Simulation summary

r²SCAN+rVV10 gives LiAgMgTe$_{2}$ in Pmc2$_{1}$ a mass density of 4.89 g/cc and a cohesive energy of the solid of 3.04 eV per atom. r2SCAN predicts that WC-type molybdenum monocarbide has a mass density of 8.67 g/cc, a cohesive energy of the solid of 6.78 eV per atom and a DOS at the Fermi level of 0.192 per eV per atom. In the lab, it shows a density of 8.65 g/cm³ (γ, hexagonal). r²SCAN+rVV10 gives InTe in P63/mmc a theoretical E$_{P}$ at the smallest direct gap of 2.86 eV. anisotropic Eliashberg theory in r²SCAN predicts that Y$_{5}$GaAl$_{2}$Si$_{7}$ in P$\bar{6}$m2 has a Tc within anisotropic Migdal-Eliashberg theory at the r2SCAN level of 5.9 K. r2SCAN gives LaPdCd in P$\bar{6}$2m a mass density of 8.28 g/cc, an energy relative to competing phases of -2 meV per atom, a cohesive energy of the solid of 3.76 eV per atom and a DOS at the Fermi level of 0.70 per eV per atom. r²SCAN, averaged at 300 K gives aluminum thiophosphate (AlPS$_{4}$) in I222 an average effective mass of holes of 1.93 m_0. r2SCAN gives lithium fluoride (LiF) in R3m a high-frequency dielectric constant ε$_{∞}$ of 1.83, a lowest Γ-point optical vibrational wavenumber of 83 cm-1, a max. Gamma-point phonon frequency (incl. LO/TO splitting) of 688 cm-1 and an average polar-mode frequency ⟨ω⟩ of 450 cm-1. In the lab, LiF (Fm-3m) shows an electronic permittivity of 1.93 (low temperature). r²SCAN+rVV10 predicts that RbInAl2Te4 in I422 has a mean atomic volume of 31.8 Å³/atom. r2SCAN gives Ra$_{2}$IrH$_{4}$ in P4$_{2}$/mnm a net magnetization of 0.14 Bohr magnetons per atom. r2SCAN gives Sc2HfAs2Te in P63/mmc a width of the energy window where the principal components of Re ε differ in sign of 0.00 eV, a C* of 8, a perceptual lightness L* of 63, a redness (a*) of 8, a b* (yellowness/blueness) of 0.00 and a lowest plasma energy E$_{p}$ over electric-field directions of 1.36 eV. r2SCAN gives SrPr$_{2}$Sc$_{2}$O$_{7}$ in I4/mmm an E$_{form}$ of -3.58 eV per atom. HSE06 predicts that zinc tetraphosphide (ZnP$_{4}$) in P2$_{1}$/c has a theoretical minimum direct band gap of 0.74 eV. r2SCAN gives Rh$_{2}$UO$_{6}$ in P$\bar{3}$1m a mass density of 8.55 g/cc, an energy relative to competing phases of 51 meV per atom and a cohesive energy of the solid of 5.65 eV per atom. a fit to the RPA's screening (on r²SCAN's bands) gives Cs$_{2}$Pb$_{2}$ClF$_{5}$ in Imm2 a range-separation parameter μ of 1.23 Å⁻¹. r2SCAN predicts that AuCl in Cmme has a mass density of 7.33 g/cc, an energy relative to competing phases of 10 meV per atom and a cohesive energy of the solid of 2.67 eV per atom. When AuCl (I41/amd) is measured, the density is 7.57 g/cm³ and the cohesive energy is 129.2 kcal/mol, or 2.801 eV per atom (298 K). an optimally tuned hybrid (PBE-based, with a spin-orbit correction) predicts that Bi$_{2}$Al$_{4}$O$_{9}$ in Pbam has a theoretical energy difference ΔE$_{g}$ between the smallest direct and fundamental band gaps using the optimally tuned (OT) hybrid of 0.00 eV. r2SCAN predicts that KGa$_{3}$Ge in I4mm has a net magnetization of 0.00 Bohr magnetons per atom. r2SCAN gives LiNb$_{3}$P$_{4}$ in R3m a mean atomic volume of 16.4 Å³/atom. r²SCAN+rVV10 gives Hg$_{2}$SnF$_{6}$ in P$\bar{1}$ an E$_{form}$ of -2.15 eV per atom. optB86b-vdW predicts that PdSe$_{6}$Br$_{2}$ in P$\bar{1}$ has an E$_{form}$ of -0.12 eV per atom. r2SCAN gives Zn$_{2}$(SO$_{4}$)S in P2$_{1}$ a mean atomic volume of 14.3 Å³/atom. r2SCAN gives LuPt$_{2}$Te$_{6}$ in P$\bar{3}$m1 (element: Te) a mean screening shift of the Te 3d5/2 core level of 0.25 eV. r²SCAN+rVV10 predicts that K$_{4}$OBr$_{2}$ in I4/mmm has a net magnetization of 0.00 Bohr magnetons per atom. r²SCAN+rVV10 gives Ba(OH)Cl in P63mc a shear modulus G of 11.9 GPa and a Young's modulus of 32 GPa. r2SCAN gives KVOF$_{4}$ in Pna2$_{1}$ an E$_{form}$ of -3.04 eV per atom. r2SCAN gives BaSr2TeO6 in P21/c a mean atomic volume of 15.0 Å³/atom. r2SCAN predicts that alpha-sodium hexafluoroarsenate (gap: own, wavelength: 589, thickness: 500) has a birefringence (λ = 589 nm) of 0.000 and an Abbe value of 77.6. r2SCAN predicts that Cu$_{2}$CdO$_{2}$ in C222 has a m$_{h}$* along the heaviest direction of 2.53 m_0 and an energy separation between the highest and second-highest valence bands at the VBM k-point of 0.96 eV. PBEsol with the coupling to phonons gives SrLa$_{3}$Te$_{2}$ in I4mm an electronic specific heat coefficient γ of 20.23 mJ/(mol K²). r²SCAN+rVV10 gives AgGaSiTe$_{4}$ in I$\bar{4}$ a mean atomic volume of 31.1 Å³/atom. r2SCAN predicts that CaGa2SiO6 in P-1 has an electron density-of-states effective mass of 0.40 m_0, a m*$_{e}$ along the lightest axis of 0.36 m_0, a m*$_{e}$ along the heaviest axis of 0.43 m_0, an energy of the next band above the CBM at the same k-point, relative to the CBM of 3.06 eV, a m*$_{DOS}$,h of 5.62 m_0 and a minimum eigenvalue of the hole effective-mass tensor of 2.64 m_0. r²SCAN+rVV10 gives CsSi$_{4}$(SeH)$_{3}$Se$_{7}$ in P1 an E$_{form}$ of -0.49 eV per atom.